First-principles data

OH-terminated amorphous HfO2 (6.7 OH nm⁻²), reaction MoO2Br2 → MoO2Br* + Br*, 1.19 nm² supercell, gas pressure 10 Pa | transition-state theory on r2SCAN+rVV10 (remark: this method missed its lab check on sticking probabilities; a lower path may exist; one patch of a glass that a learned potential made; other bonds change too; the saddle may be that of another motion; with estimated vibrations) | log10 of the prefactor of the reaction from the adsorbed state in s⁻¹ (250 °C) 13.0 | log10 of the rate constant of the reaction from the adsorbed state in s⁻¹ (250 °C) 6.6